Relaxed structures from a DFT study of F on O's site next to N on O's site in HfSiO4 (I41/amd)

They can include metastable forms and reference structures, such as a clean host or a free molecule. Learned potentials proposed many of the starting structures, and made any amorphous part.

A periodic cell (FHf30NO118Si30, charge +2), relaxed in HSE06:
180
Lattice="9.8859 3.2953 8.9375 3.2953 -9.8859 -8.9375 -3.2953 9.8859 -8.9375" pbc="T T T"
O -0.023 1.205 -15.949
O 1.218 -3.295 -14.496
O 1.217 0.004 -13.814
Hf 3.306 0.009 -13.419
Si 0.005 3.278 -13.357
O 3.315 -2.074 -13.016
O 3.309 2.089 -12.99
O 0.013 2.07 -12.292
O 0.008 4.503 -12.313
Si 3.319 -3.285 -11.946
Hf 0.001 -0.002 -11.907
Si 3.301 3.303 -11.913
O 2.084 0.01 -11.503
O 4.511 0.029 -11.51
O -2.082 6.609 -11.474
O 2.108 -3.291 -10.879
O 4.517 -3.264 -10.844
O 2.087 3.297 -10.84
O 4.515 3.316 -10.837
Si 3.267 -6.689 -10.49
Si 3.299 0.059 -10.441
Hf 0.008 3.294 -10.411
Hf 6.591 3.302 -10.417
O 6.586 -1.205 -10.02
O -0.004 1.203 -9.982
O 6.585 1.221 -10.011
O -0.001 5.382 -10.016
F 3.343 -5.323 -9.548
O 3.319 -1.154 -9.356
O 3.254 5.379 -9.358
O 3.174 -7.7 -9.255
O 3.285 1.243 -9.343
Hf 3.342 -3.131 -8.978
Si 6.587 0.004 -8.938
Hf 3.293 3.316 -8.934
Hf 9.887 3.286 -8.921
Si -0.016 6.596 -8.945
O 1.28 -3.205 -8.659
O 5.387 -3.284 -8.536
O 1.213 3.292 -8.523
O 5.38 3.291 -8.519
O 7.811 3.27 -8.521
O 5.336 -6.558 -7.874
O 5.372 -0.003 -7.862
O 7.799 -0.002 -7.866
O 5.309 6.519 -7.871
O -1.224 6.592 -7.867
O 1.192 6.596 -7.863
O 1.204 -0.067 -7.844
Si 6.601 -3.301 -7.457
Si 6.595 3.247 -7.455
Si -0.003 3.287 -7.458
Hf 3.254 6.587 -7.453
Hf 3.302 0.035 -7.429
Hf 3.308 -6.613 -7.298
O 3.326 -4.497 -7.11
O 3.28 -2.072 -7.04
O 3.289 2.09 -7.02
O 9.889 2.082 -7.032
O 3.288 4.511 -7.029
O 6.59 -4.514 -6.383
O 6.595 -2.092 -6.381
O 0.002 2.061 -6.386
O 6.583 2.057 -6.364
O -0.006 4.493 -6.376
O 6.633 4.468 -6.382
O 0.004 8.684 -6.378
Si 3.289 -3.312 -5.982
Hf -0.001 0.012 -5.973
Hf 6.587 -0.02 -5.961
Hf -0.003 6.601 -5.977
Hf 6.615 -6.586 -5.945
Si 3.295 3.305 -5.948
Si 9.885 3.277 -5.94
Hf 6.539 6.436 -5.916
O 8.671 0 -5.558
O 4.507 -6.594 -5.513
O 2.069 -0.002 -5.541
O 4.497 -0.004 -5.545
O 8.681 6.53 -5.5
O 2.076 6.591 -5.55
O 4.5 6.589 -5.537
O 2.078 -3.369 -4.89
O 4.5 -3.305 -4.905
O 8.671 -3.307 -4.889
O 2.083 3.296 -4.871
O 4.516 3.308 -4.88
O 8.672 3.283 -4.868
O 2.113 9.894 -4.882
Hf 6.582 -3.302 -4.482
Si 3.287 -0.003 -4.465
Si 9.888 0.001 -4.495
Hf -0.003 3.309 -4.504
Si 3.279 6.59 -4.465
Hf 6.596 3.249 -4.445
O 6.591 -5.379 -4.063
O 6.592 -1.225 -4.057
O -0.011 1.228 -4.071
O 6.58 1.195 -4.056
O 0.031 5.373 -4.063
O 6.589 7.814 -4.144
O 6.583 5.366 -4.036
O 9.889 -5.378 -3.378
O 3.27 -1.221 -3.398
O 9.893 -1.213 -3.428
O 3.3 1.21 -3.39
O 9.889 1.212 -3.416
O 3.286 5.377 -3.39
O 3.29 7.804 -3.393
Hf 3.312 -3.301 -2.982
Hf 9.852 -3.293 -3.004
Si 0 0.034 -2.978
Si 6.583 -0.015 -2.978
Hf 3.311 3.29 -2.973
Si 6.598 6.623 -3.003
Hf 3.288 9.886 -2.975
O 5.37 -3.288 -2.583
O 7.79 -3.329 -2.569
O 11.943 -3.275 -2.575
O 1.209 3.234 -2.55
O 5.379 3.277 -2.558
O 7.8 3.28 -2.563
O 5.386 9.909 -2.534
O 5.374 -0.011 -1.901
O 7.798 0.013 -1.908
O 1.201 0.053 -1.891
O 5.387 6.632 -1.928
O 7.808 6.629 -1.928
Hf 9.886 0.014 -1.568
Si 6.573 -3.298 -1.497
Hf 3.302 0.004 -1.487
Si 6.593 3.285 -1.482
Hf 3.317 6.597 -1.5
Si 6.594 9.897 -1.45
O 3.287 -2.076 -1.079
O 9.767 -2.057 -1.148
O 3.286 2.087 -1.067
O 9.868 2.076 -1.096
O 3.282 4.511 -1.077
O 9.959 -4.48 -1.016
O 6.58 -2.084 -0.423
O 6.594 2.077 -0.4
O 6.598 4.505 -0.416
O 6.592 8.678 -0.398
O 6.595 11.118 -0.396
Si 9.782 -3.218 -0.024
Hf 6.6 -0.009 0.004
Si 3.278 3.302 0.006
Si 9.883 3.266 0.003
Hf 6.595 6.588 -0.007
O 8.718 -0.094 0.396
O 2.078 0.025 0.418
O 4.515 0.005 0.414
O 4.515 6.581 0.4
O 8.671 6.583 0.407
O 8.688 3.228 1.104
O 4.49 3.293 1.085
N 11.026 -2.815 1.153
Si 10.006 -0.131 1.35
Si 3.3 0.012 1.487
Hf 6.584 3.283 1.491
Hf 6.585 9.877 1.498
O 10.403 -1.692 1.944
O 6.618 -1.22 1.904
O 6.63 1.201 1.909
O 6.597 5.365 1.897
O 6.586 7.792 1.898
O 9.924 0.843 2.615
O 3.294 1.225 2.565
Si 6.629 -0.011 2.986
Si 6.589 6.579 2.97
O 5.394 3.294 3.396
O 7.82 3.283 3.401
O 7.801 6.581 4.046
O 7.85 -0.058 4.061
Si 6.605 3.295 4.478
Hf 9.904 0.053 4.599
O 9.897 2.109 4.874
O 6.616 2.081 5.55
O 8.68 3.328 7.041

A periodic cell (FHf30NO118Si30, charge +1, net moment 1 μB), relaxed in HSE06:
180
Lattice="9.8859 3.2953 8.9375 3.2953 -9.8859 -8.9375 -3.2953 9.8859 -8.9375" pbc="T T T"
O -0.006 1.215 -15.979
Si -0.001 0.008 -14.896
O 1.215 -3.277 -14.481
O 1.213 0.016 -13.821
Hf 3.292 -0.002 -13.406
Si -0.007 3.307 -13.41
O 3.301 -2.083 -12.992
O 3.304 2.082 -12.989
O 0.001 2.099 -12.331
O 0.002 4.516 -12.332
Si 3.294 -3.293 -11.914
Hf 0.004 0.03 -11.917
Si 3.314 3.296 -11.915
O 2.089 0.008 -11.503
O 4.517 -0.006 -11.501
O -2.087 6.593 -11.502
O 4.554 3.319 -10.861
O 2.08 -3.282 -10.838
O 4.508 -3.301 -10.841
O 2.106 3.298 -10.834
Si 3.286 -6.591 -10.428
Si 3.301 0.001 -10.427
Hf 0.002 3.308 -10.432
Hf 6.589 3.168 -10.327
O 6.592 -1.261 -10.012
O 6.593 1.139 -9.992
O 0.008 1.235 -10.013
O 0.004 5.382 -10.014
O 3.277 -7.805 -9.354
O 3.291 -5.377 -9.355
O 3.315 1.218 -9.355
O 3.308 5.372 -9.352
O 3.298 -1.209 -9.349
Hf 3.297 -3.293 -8.937
Si 6.594 -0.072 -8.916
Si 0.005 0.028 -8.935
Hf 3.282 3.293 -8.928
Si 0 6.592 -8.936
O 1.212 -3.274 -8.52
O 5.379 -3.311 -8.52
O 5.38 3.25 -8.507
O 1.211 3.3 -8.521
O 7.799 3.252 -8.506
O 5.37 -6.6 -7.863
O 1.218 0.015 -7.86
O -1.214 6.591 -7.862
O 1.213 6.589 -7.862
O 5.381 -0.035 -7.849
O 7.806 -0.037 -7.848
Hf 3.288 -6.585 -7.452
Si 6.592 -3.309 -7.446
Hf 3.301 -0.005 -7.447
Si -0.005 3.298 -7.448
Si 6.589 3.281 -7.421
Hf 3.291 6.586 -7.45
O 3.291 -4.507 -7.035
O 3.295 -2.082 -7.033
O 3.29 2.077 -7.034
O 9.891 2.087 -7.032
O 3.3 4.5 -7.037
O 6.595 -4.519 -6.367
O 6.593 -2.098 -6.365
O -0.008 2.086 -6.371
O 6.591 2.071 -6.353
O -0.004 4.509 -6.369
O 6.587 4.509 -6.374
O 0.004 8.672 -6.37
Hf 6.566 -6.6 -5.965
Si 3.293 -3.295 -5.958
Hf 0.022 0 -5.963
Si 3.296 3.289 -5.957
Hf 0.002 6.592 -5.958
Hf 6.587 6.594 -5.958
Hf 6.591 -0.012 -5.944
O 4.507 6.581 -5.551
O 4.502 -6.586 -5.546
O 2.084 -0.004 -5.542
O 4.509 -0.004 -5.538
O 8.675 0.018 -5.541
O 2.082 6.578 -5.547
O 8.668 6.596 -5.549
O 2.082 -3.294 -4.88
O 4.507 -3.297 -4.883
O 8.68 -3.286 -4.871
O 2.081 3.291 -4.884
O 4.507 3.288 -4.882
O 8.672 3.309 -4.885
O 2.088 9.894 -4.879
Hf 6.58 -3.301 -4.473
Si 3.296 -0.004 -4.466
Si 9.888 0.058 -4.475
Hf 0.006 3.299 -4.474
Hf 6.59 3.293 -4.461
Si 3.296 6.571 -4.475
O 6.612 -5.381 -4.057
O -0.025 1.214 -4.059
O -0.013 5.376 -4.05
O 6.59 5.38 -4.058
O 6.585 7.804 -4.058
O 6.603 -1.219 -4.047
O 6.59 1.209 -4.047
F 9.885 -5.38 -3.627
O 3.291 -1.215 -3.389
O 9.887 -1.145 -3.381
O 3.286 1.207 -3.39
O 9.888 1.257 -3.393
O 3.295 5.364 -3.396
O 3.297 7.786 -3.401
Hf 3.294 -3.293 -2.977
Hf 9.884 -3.143 -2.998
Si 6.592 -0.002 -2.973
Hf 3.29 3.283 -2.981
Si 6.59 6.591 -2.981
Hf 3.296 9.831 -2.98
O 5.389 -3.302 -2.57
O 7.824 -3.303 -2.553
O 11.944 -3.299 -2.555
O 1.196 3.289 -2.573
O 5.374 3.293 -2.567
O 7.804 3.304 -2.568
O 5.371 9.882 -2.564
O 1.185 0.002 -1.896
O 5.376 -0.006 -1.901
O 7.805 0.007 -1.897
O 5.378 6.585 -1.903
O 7.804 6.596 -1.905
Si 6.595 -3.299 -1.489
Hf 3.29 -0.006 -1.492
Hf 9.887 0.059 -1.472
Si 6.589 3.297 -1.498
Hf 3.295 6.557 -1.489
Si 6.587 9.887 -1.489
N 9.884 -4.531 -1.186
O 3.293 -2.083 -1.076
O 9.883 -2.029 -1.071
O 3.284 2.071 -1.078
O 9.89 2.114 -1.073
O 3.286 4.49 -1.08
O 6.59 -2.086 -0.416
O 6.59 2.085 -0.42
O 6.589 4.507 -0.418
O 6.59 8.676 -0.412
O 6.573 11.104 -0.416
Si 9.882 -3.258 -0.008
Hf 0.01 0.002 0.009
Hf 6.588 -0.006 -0.002
Si 3.287 3.282 -0.002
Hf 6.59 6.595 -0.005
O 2.081 -0.005 0.414
O 4.506 -0.001 0.412
O 8.672 0.025 0.42
O 4.511 6.572 0.417
O 8.671 6.595 0.412
O 8.667 -3.283 1.062
O 11.097 -3.282 1.062
O 4.502 3.29 1.069
O 8.677 3.311 1.072
Hf 6.589 3.29 1.445
Si 3.296 -0.004 1.489
Si 9.886 0.01 1.494
Hf 6.593 9.887 1.49
O 6.59 -1.219 1.902
O 6.587 1.209 1.898
O 6.591 5.362 1.917
O 6.591 7.8 1.903
O 9.881 -1.209 2.563
O 3.29 1.209 2.564
O 9.892 1.218 2.573
Si 6.59 -0.006 2.973
Si 6.589 6.588 2.975
O 5.364 3.239 3.373
O 7.815 3.238 3.374
O 7.798 0.009 4.058
O 7.794 6.602 4.066
Si 6.589 3.144 4.379
Hf 9.889 0.001 4.47
O 9.875 2.084 4.89
O 6.589 2.1 5.582
Si 9.864 3.3 5.96
O 8.624 3.323 7.015

A periodic cell (FHf30NO118Si30), relaxed in HSE06:
180
Lattice="9.8859 3.2953 8.9375 3.2953 -9.8859 -8.9375 -3.2953 9.8859 -8.9375" pbc="T T T"
O 0.005 1.214 -15.973
Si 0.006 0.004 -14.893
O 1.218 -3.286 -14.476
O 1.217 0.01 -13.816
Hf 3.306 0.001 -13.399
Si -0.007 3.302 -13.413
O 3.293 -2.084 -12.993
O 3.305 2.085 -12.988
O -0.007 2.091 -12.336
O -0.004 4.512 -12.335
Si 3.294 -3.294 -11.915
Hf 0.005 0.018 -11.918
Si 3.307 3.298 -11.911
O 2.08 0.007 -11.496
O 4.502 -0.018 -11.496
O -2.079 6.594 -11.496
O 2.079 -3.293 -10.841
O 4.504 -3.3 -10.838
O 2.084 3.289 -10.845
O 4.507 3.353 -10.82
Si 3.291 -6.589 -10.431
Si 3.295 -0.002 -10.422
Hf 6.589 3.167 -10.384
Hf 0.001 3.301 -10.431
O 6.591 -1.247 -9.991
O 0.004 1.222 -10.015
O 0.004 5.379 -10.014
O 6.592 1.169 -9.917
O 3.305 -7.798 -9.352
O 3.286 -5.376 -9.356
O 3.283 5.381 -9.351
O 3.287 -1.213 -9.343
O 3.309 1.213 -9.347
Hf 3.295 -9.879 -8.935
Hf 3.3 -3.295 -8.936
Si 6.592 -0.071 -8.891
Si 0.004 0.013 -8.936
Hf 3.293 3.298 -8.934
Si 0.002 6.591 -8.936
O 1.211 -3.292 -8.525
O 5.375 -3.306 -8.518
O 1.211 3.295 -8.524
O 5.371 3.266 -8.495
O 7.81 3.267 -8.495
O 5.372 -6.588 -7.864
O 1.213 0.007 -7.858
O -1.21 6.59 -7.86
O 1.215 6.592 -7.862
O 5.375 -0.05 -7.825
O 7.807 -0.05 -7.824
Hf 3.29 -6.592 -7.456
Hf 3.298 6.586 -7.454
Si 6.592 -3.305 -7.448
Hf 3.295 -0.003 -7.439
Si -0.002 3.297 -7.449
Si 6.59 3.273 -7.43
O 3.284 -4.511 -7.036
O 3.288 -2.086 -7.03
O 3.289 2.076 -7.028
O 9.896 2.082 -7.026
O 3.293 4.502 -7.035
O 6.595 -4.516 -6.37
O 6.59 -2.099 -6.361
O -0.007 2.085 -6.371
O 6.591 2.063 -6.354
O 0.001 4.509 -6.372
O 6.59 4.492 -6.364
O -0.003 8.672 -6.372
Hf 6.582 -6.597 -5.963
Si 3.286 -3.3 -5.957
Hf 0.002 -0.004 -5.96
Si 3.296 3.291 -5.958
Hf 0.009 6.594 -5.958
Hf 6.588 6.579 -5.974
Hf 6.589 -0.014 -5.935
O 4.511 6.587 -5.56
O 8.67 6.591 -5.558
O 4.505 -6.587 -5.546
O 2.078 -0.004 -5.538
O 4.504 -0.003 -5.53
O 8.676 0.011 -5.528
O 2.087 6.588 -5.55
O 2.076 -3.298 -4.879
O 4.503 -3.301 -4.884
O 8.679 -3.269 -4.873
O 2.082 3.292 -4.883
O 4.508 3.288 -4.882
O 8.676 3.299 -4.883
O 2.076 9.872 -4.895
Hf 6.582 -3.301 -4.472
Si 3.289 -0.002 -4.461
Si 9.893 0.04 -4.469
Hf 0.005 3.298 -4.474
Hf 6.592 3.292 -4.464
Si 3.302 6.593 -4.473
O 6.606 -5.379 -4.057
O -0.02 1.213 -4.058
O -0.002 5.378 -4.054
O 6.591 5.376 -4.059
O 6.595 7.798 -4.063
O 6.594 -1.217 -4.045
O 6.591 1.209 -4.041
F 9.883 -5.3 -3.625
O 3.293 -1.215 -3.388
O 9.89 -1.17 -3.379
O 3.288 1.211 -3.388
O 9.892 1.237 -3.384
O 3.3 5.369 -3.406
O 3.301 7.794 -3.394
Hf 3.291 -3.294 -2.978
Hf 9.885 -3.172 -2.981
Si 6.591 -0.003 -2.968
Hf 3.294 3.295 -2.98
Si 6.593 6.59 -2.984
Hf 3.295 9.941 -2.964
O 5.381 -3.299 -2.571
O 7.809 -3.294 -2.569
O 11.959 -3.291 -2.569
O 1.204 3.295 -2.572
O 5.377 3.294 -2.565
O 7.805 3.299 -2.565
O 5.385 9.869 -2.56
O 1.206 -0.007 -1.906
O 5.377 -0.004 -1.896
O 7.809 -0.002 -1.898
O 5.384 6.586 -1.904
O 7.805 6.593 -1.906
Si 6.592 -3.297 -1.492
Hf 3.289 -0.001 -1.488
Hf 9.888 0.029 -1.467
Si 6.591 3.296 -1.493
Hf 3.297 6.591 -1.507
Si 6.592 9.886 -1.485
O 9.885 -4.53 -1.175
O 3.298 -2.083 -1.074
O 9.885 -2.089 -1.08
O 3.286 2.081 -1.078
O 9.89 2.094 -1.071
O 3.287 4.505 -1.085
O 6.596 -2.082 -0.42
O 6.592 2.083 -0.418
O 6.592 4.509 -0.416
O 6.598 8.675 -0.407
O 6.578 11.1 -0.41
Si 9.885 -3.351 -0.043
Hf 6.587 -0.002 0.005
Si 3.287 3.296 -0.006
Hf 6.589 6.596 -0.003
O 2.082 -0.002 0.412
O 4.506 0.001 0.416
O 8.676 0.006 0.415
O 4.511 6.582 0.417
O 8.672 6.593 0.412
O 8.676 -3.342 1.042
O 11.094 -3.342 1.043
O 4.502 3.296 1.063
O 8.675 3.302 1.068
Si 3.293 -0.001 1.491
Si 9.887 -0.004 1.493
Hf 6.587 3.301 1.467
Hf 6.595 9.889 1.494
O 6.596 -1.216 1.893
O 6.589 1.211 1.904
O 6.591 5.384 1.907
O 6.595 7.81 1.904
O 9.889 -1.227 2.552
O 3.29 1.213 2.565
O 9.889 1.208 2.568
Si 6.591 -0.009 2.979
Si 6.59 6.599 2.977
O 5.374 3.294 3.357
O 7.802 3.294 3.358
O 7.811 -0.014 4.042
O 7.797 6.618 4.064
Si 6.588 3.142 4.408
Hf 9.875 -0.004 4.476
O 9.872 2.085 4.888
N 6.589 2.104 5.649
Si 9.87 3.299 5.963
O 8.67 3.355 7.054

A periodic cell (FHf30NO118Si30, charge +2), relaxed in DD-r2SCAN (26.9% exact exchange):
180
Lattice="9.8282 3.2761 8.9057 3.2761 -9.8282 -8.9057 -3.2761 9.8282 -8.9057" pbc="T T T"
O -0.025 1.198 -15.889
O 1.21 -3.277 -14.441
O 1.21 0.003 -13.769
Hf 3.285 0.006 -13.371
Si 0.003 3.259 -13.312
O 3.292 -2.063 -12.964
O 3.288 2.074 -12.94
O 0.011 2.056 -12.254
O 0.006 4.478 -12.274
Si 3.298 -3.27 -11.904
Si 3.28 3.282 -11.871
O 2.069 0.008 -11.459
O 4.485 0.028 -11.465
O -2.07 6.567 -11.431
O 2.092 -3.281 -10.843
O 4.49 -3.251 -10.809
O 2.071 3.277 -10.806
O 4.489 3.296 -10.803
Si 3.245 -6.646 -10.45
Si 3.278 0.056 -10.404
Hf 0.006 3.273 -10.375
Hf 6.551 3.283 -10.38
O 6.545 -1.201 -9.981
O 6.545 1.215 -9.972
O -0.003 5.347 -9.977
O -0.006 1.197 -9.944
F 3.326 -5.29 -9.509
O 3.299 -1.152 -9.328
O 3.263 1.235 -9.314
O 3.233 5.345 -9.328
O 3.149 -7.655 -9.225
Hf 3.321 -3.12 -8.946
Si 6.546 0.003 -8.907
Hf 3.272 3.295 -8.902
Hf 9.827 3.269 -8.889
Si -0.018 6.556 -8.914
O 1.27 -3.182 -8.623
O 5.353 -3.267 -8.503
O 7.765 3.249 -8.486
O 1.205 3.271 -8.489
O 5.345 3.272 -8.485
O 5.3 -6.52 -7.853
O 1.197 -0.07 -7.824
O 5.337 -0.004 -7.838
O 7.753 -0.002 -7.842
O 5.276 6.482 -7.844
O -1.221 6.552 -7.843
O 1.184 6.556 -7.839
Si 6.562 -3.283 -7.431
Hf 3.28 0.032 -7.404
Si 6.554 3.229 -7.428
Si -0.005 3.262 -7.431
Hf 3.232 6.547 -7.426
Hf 3.287 -6.573 -7.275
O 3.306 -4.471 -7.082
O 3.259 -2.06 -7.013
O 3.268 2.075 -6.992
O 9.83 2.068 -7.004
O 3.267 4.486 -7
O 6.549 -4.491 -6.364
O 6.554 -2.079 -6.362
O 0.001 2.041 -6.369
O 6.594 4.444 -6.364
O -0.008 4.465 -6.358
O 0.002 8.63 -6.359
O 6.542 2.044 -6.346
Si 3.268 -3.293 -5.962
Hf -0.006 6.559 -5.956
Hf 6.575 -6.549 -5.924
Hf 6.546 -0.021 -5.939
Si 3.274 3.284 -5.927
Si 9.826 3.256 -5.92
Hf 6.5 6.403 -5.895
O 4.48 -6.556 -5.492
O 2.053 -0.005 -5.519
O 4.47 -0.006 -5.522
O 8.616 0 -5.535
O 8.625 6.495 -5.478
O 2.06 6.552 -5.527
O 4.473 6.551 -5.514
O 2.06 -3.351 -4.881
O 4.472 -3.286 -4.891
O 8.616 -3.289 -4.876
O 2.068 3.275 -4.858
O 4.49 3.289 -4.867
O 8.618 3.263 -4.856
O 2.098 9.836 -4.868
Hf 6.542 -3.284 -4.466
Si 3.266 -0.005 -4.45
Si 9.828 0 -4.479
Hf -0.005 3.286 -4.49
Si 3.257 6.551 -4.45
Hf 6.556 3.231 -4.43
O -0.013 1.221 -4.053
O 6.549 7.769 -4.126
O 6.55 -5.347 -4.045
O 6.553 -1.221 -4.038
O 6.54 1.189 -4.038
O 0.029 5.338 -4.047
O 6.542 5.333 -4.02
O 9.831 -5.345 -3.369
O 3.246 -1.217 -3.391
O 9.832 -1.209 -3.42
O 3.278 1.203 -3.383
O 9.831 1.206 -3.408
O 3.265 5.343 -3.383
O 3.268 7.759 -3.386
Hf 3.29 -3.283 -2.972
Hf 9.793 -3.274 -2.993
Si -0.002 0.034 -2.967
Si 6.543 -0.015 -2.968
Hf 3.289 3.27 -2.964
Hf 9.828 3.273 -2.96
Si 6.558 6.583 -2.993
Hf 3.268 9.827 -2.964
O 5.335 -3.269 -2.569
O 7.744 -3.312 -2.556
O 11.869 -3.25 -2.559
O 7.754 3.261 -2.551
O 1.201 3.216 -2.534
O 5.344 3.258 -2.546
O 5.351 9.848 -2.523
O 5.339 -0.012 -1.899
O 7.752 0.013 -1.905
O 1.194 0.055 -1.887
O 5.352 6.593 -1.926
O 7.762 6.59 -1.926
Hf 9.826 0.015 -1.562
Si 6.532 -3.279 -1.492
Hf 3.281 0.003 -1.482
Si 6.553 3.266 -1.478
Hf 3.296 6.558 -1.495
Si 6.553 9.838 -1.447
O 3.264 -2.063 -1.071
O 9.702 -2.042 -1.14
O 3.266 2.072 -1.06
O 9.808 2.063 -1.091
O 3.262 4.485 -1.07
O 9.903 -4.454 -1.006
O 6.541 -2.071 -0.426
O 6.552 2.063 -0.404
O 6.558 4.48 -0.419
O 6.551 8.626 -0.401
O 6.554 11.054 -0.401
Si 9.722 -3.196 -0.024
Hf 6.56 -0.009 0.003
Si 9.823 3.246 0.001
Si 3.258 3.282 0.005
Hf 6.555 6.549 -0.007
O 8.662 -0.088 0.403
O 2.063 0.024 0.421
O 4.488 0.004 0.416
O 4.489 6.542 0.402
O 8.617 6.542 0.409
N 10.961 -2.789 1.144
O 8.632 3.207 1.093
O 4.463 3.273 1.077
Si 9.944 -0.118 1.349
Si 3.279 0.01 1.482
Hf 6.544 3.264 1.485
Hf 6.544 9.818 1.492
O 10.335 -1.669 1.941
O 6.575 -1.216 1.9
O 6.589 1.195 1.906
O 6.557 5.331 1.894
O 6.546 7.748 1.895
O 9.866 0.865 2.601
O 3.273 1.218 2.552
Si 6.588 -0.012 2.974
Hf 9.826 3.272 2.952
Si 6.548 6.539 2.959
O 5.359 3.275 3.389
O 7.774 3.261 3.392
O 7.808 -0.062 4.037
O 7.755 6.541 4.028
Si 6.565 3.275 4.462
Hf 9.845 0.052 4.58
O 9.837 2.094 4.865
O 6.578 2.066 5.526
O 8.626 3.31 7.013

A periodic cell (FHf30NO118Si30, charge +1, net moment 1 μB), relaxed in DD-r2SCAN (26.9% exact exchange):
180
Lattice="9.8282 3.2761 8.9057 3.2761 -9.8282 -8.9057 -3.2761 9.8282 -8.9057" pbc="T T T"
O -0.006 1.21 -15.918
Si -0.001 0.008 -14.842
O 1.209 -3.258 -14.426
O 1.208 0.016 -13.776
Hf 3.273 -0.001 -13.359
Si -0.007 3.288 -13.362
O 3.281 -2.068 -12.942
O 3.285 2.069 -12.938
O 0.001 2.085 -12.291
O 0.002 4.492 -12.292
Si 3.274 -3.274 -11.872
Hf 0.003 0.03 -11.874
Si 3.293 3.278 -11.873
O 2.075 0.008 -11.458
O 4.492 -0.005 -11.457
O -2.073 6.555 -11.457
O 2.066 -3.262 -10.804
O 4.483 -3.281 -10.806
O 2.092 3.279 -10.799
O 4.529 3.302 -10.828
Si 3.267 -6.552 -10.391
Si 3.282 0.002 -10.39
Hf 0.002 3.29 -10.394
Hf 6.551 3.147 -10.293
O 6.553 -1.255 -9.973
O 6.554 1.132 -9.954
O 0.008 1.23 -9.973
O 0.004 5.349 -9.975
O 3.257 -7.761 -9.325
O 3.272 -5.344 -9.326
O 3.278 -1.203 -9.32
O 3.296 1.213 -9.326
O 3.289 5.34 -9.322
Hf 3.277 -3.273 -8.905
Si 6.555 -0.073 -8.884
Si 0.005 0.028 -8.903
Hf 3.263 3.275 -8.896
Si -0.001 6.554 -8.905
O 1.206 -3.255 -8.486
O 5.345 -3.291 -8.486
O 5.346 3.229 -8.473
O 7.756 3.231 -8.473
O 1.206 3.282 -8.487
O 5.337 -6.561 -7.839
O 1.212 0.016 -7.836
O 5.347 -0.035 -7.825
O 7.762 -0.037 -7.825
O -1.209 6.553 -7.838
O 1.207 6.551 -7.838
Hf 3.269 -6.546 -7.425
Si 6.554 -3.289 -7.42
Hf 3.282 -0.004 -7.42
Si -0.005 3.28 -7.422
Si 6.551 3.261 -7.396
Hf 3.272 6.549 -7.423
O 3.271 -4.482 -7.006
O 3.276 -2.068 -7.004
O 3.27 2.064 -7.005
O 9.833 2.073 -7.002
O 3.281 4.476 -7.008
O -0.008 2.073 -6.352
O -0.005 4.485 -6.35
O 6.548 4.484 -6.357
O 0.004 8.621 -6.352
O 6.556 -4.494 -6.349
O 6.556 -2.083 -6.347
O 6.552 2.058 -6.334
Hf 6.528 -6.561 -5.944
Si 3.273 -3.275 -5.937
Hf 0.021 0.001 -5.941
Hf 6.552 -0.011 -5.923
Si 3.277 3.271 -5.936
Hf 0.001 6.554 -5.936
Hf 6.548 6.556 -5.937
O 4.477 -6.547 -5.523
O 2.071 -0.003 -5.518
O 4.485 -0.003 -5.515
O 8.623 0.018 -5.518
O 2.068 6.54 -5.523
O 4.482 6.543 -5.528
O 8.616 6.558 -5.525
O 2.068 -3.274 -4.867
O 4.482 -3.277 -4.869
O 8.627 -3.271 -4.858
O 2.067 3.273 -4.871
O 4.482 3.269 -4.868
O 8.619 3.29 -4.871
O 2.074 9.838 -4.865
Hf 6.542 -3.281 -4.457
Si 3.277 -0.004 -4.45
Si 9.83 0.056 -4.459
Hf 0.006 3.28 -4.458
Si 3.276 6.533 -4.459
Hf 6.552 3.275 -4.446
O 6.571 -5.347 -4.039
O 6.564 -1.213 -4.029
O -0.023 1.209 -4.041
O 6.552 1.204 -4.028
O -0.014 5.344 -4.032
O 6.551 5.347 -4.04
O 6.546 7.761 -4.039
F 9.827 -5.343 -3.609
O 3.272 -1.209 -3.381
O 9.829 -1.142 -3.374
O 3.267 1.202 -3.382
O 9.83 1.25 -3.385
O 3.276 5.331 -3.388
O 3.278 7.743 -3.393
Hf 3.274 -3.273 -2.966
Hf 9.826 -3.131 -2.988
Si 6.553 -0.002 -2.962
Hf 3.271 3.265 -2.97
Si 6.551 6.553 -2.971
Hf 3.276 9.776 -2.969
O 5.355 -3.282 -2.557
O 1.192 3.27 -2.559
O 5.341 3.274 -2.554
O 7.76 3.285 -2.554
O 5.338 9.825 -2.551
O 7.779 -3.285 -2.541
O 11.873 -3.28 -2.543
O 1.18 0.002 -1.892
O 5.342 -0.006 -1.899
O 7.761 0.007 -1.895
O 5.345 6.547 -1.901
O 7.76 6.558 -1.903
Si 6.556 -3.28 -1.484
Hf 3.271 -0.005 -1.486
Hf 9.829 0.058 -1.468
Si 6.551 3.278 -1.493
Hf 3.275 6.519 -1.485
Si 6.548 9.83 -1.484
N 9.826 -4.506 -1.174
O 3.274 -2.069 -1.068
O 9.825 -2.015 -1.065
O 3.266 2.058 -1.07
O 9.831 2.1 -1.065
O 3.267 4.466 -1.072
O 6.551 -2.071 -0.419
O 6.552 2.071 -0.422
O 6.551 4.483 -0.42
O 6.551 8.624 -0.415
O 6.534 11.041 -0.419
Si 9.824 -3.234 -0.006
Hf 0.01 0.003 0.009
Hf 6.549 -0.005 -0.003
Si 3.268 3.262 -0.002
Hf 6.552 6.557 -0.005
O 2.067 -0.005 0.417
O 4.481 -0.001 0.414
O 8.619 0.025 0.422
O 4.486 6.534 0.42
O 8.618 6.557 0.414
O 8.614 -3.26 1.055
O 11.034 -3.26 1.055
O 4.477 3.271 1.062
O 8.624 3.292 1.065
Hf 6.55 3.272 1.441
Si 3.277 -0.003 1.484
Si 9.828 0.01 1.488
Hf 6.555 9.83 1.485
O 6.551 -1.212 1.9
O 6.548 1.206 1.897
O 6.553 5.33 1.913
O 6.553 7.756 1.901
O 9.823 -1.202 2.551
O 3.271 1.204 2.552
O 9.834 1.214 2.56
Si 6.551 -0.005 2.963
Si 6.551 6.549 2.964
O 5.331 3.227 3.369
O 7.77 3.226 3.369
O 7.753 0.011 4.04
O 7.75 6.56 4.048
Si 6.55 3.133 4.368
Hf 9.831 0.002 4.454
O 9.817 2.071 4.877
O 6.55 2.089 5.559
Si 9.808 3.281 5.939
O 8.572 3.306 6.984
